DFT-HSE06 run on RbMoPO5Cl (P4/nmm, tetragonal), (100)-oriented surface, 6.5 Å film finished: largest single-site spin moment (m_max) = 0.908 μ_B
DFT-r2SCAN run on Pb2CdS3 (lead cadmium sulfide) (Immm, orthorhombic), (001)-oriented surface, 6.1 Å film (remark: doubtful: the gap is so narrow that the bands may be crossed or inverted) finished: computed min. direct gap = 0.128 eV
DFT-r2SCAN run on intermetallic TaNbRu6 (P4/mmm, tetragonal) finished: volume per atom = 15 Å³ per atom
mBEEF run on Cd7ZnS5Se3 (P3m1, trigonal), Cd(i) (q = 0), 48-atom cell finished: computed largest gap near E_F = 0.879 eV, computed E_gap (HOMO-LUMO) = 0.400 eV
DFT-HSE06 run on Ba2AuSb (Fm-3m) finished: cell parameter a = 5.852 angstrom, unit cell dimension b = 5.852 angstrom, c-axis length = 8.276 angstrom, volumetric mass density = 6.954 g/cm³, mean nearest-neighbour (NN) spacing = 3.583 angstrom, mean interatomic distance between antimony and its 8 nearest neighbouring atoms = 3.583 angstrom
PET-MAD-S 1.6 (machine-learned potential) run on Fr4HgAsP (P21/m, monoclinic) finished: G_H = 6.32 GPa, polycrystalline Young's modulus (Hill) = 16.69 GPa, maximum zone-centre vibrational frequency of the computational cell = 336.9 1/cm, energy relative to the composition-weighted average of Fr4HgP2 and Fr4HgAs2 in their R-3m forms = -1.527 meV per atom, ν_VRH = 0.320, isotropic aggregate V_P = 1.982 km s⁻¹
TM run on In2Ga2P3As (Pm) finished: computed largest gap near E_F = 0.666 eV, computed E_gap (HOMO-LUMO) = 0.666 eV
DFT-PBEsol run on CsRbAgSb (cesium rubidium silver antimonide) (P21/m, monoclinic), V(Ag) (q = 0), 32-atom cell finished: mean radial displacement of the defect's first coordination shell (positive outward) = 0.047 angstrom, maximum host-atom displacement = 0.204 angstrom